Task: estimate the r²SCAN+rVV10 result for RhTeBr (P3m1, #156).
Answer: atomic volume 25.1 Å^3/atom

Q: What does r²SCAN+rVV10 give for CdPb2O2IBr (Cm, #8)?
A: The atomic volume is 24.2 Å^3/atom.

Task: estimate the r²SCAN+rVV10 result for AuTe2F (Cm).
Answer: atomic volume 24.4 Å^3/atom

Task: estimate the r²SCAN+rVV10 result for TeS2 (tellurium disulfide) (P-3m1, #164).
Answer: atomic volume 24.5 Å^3/atom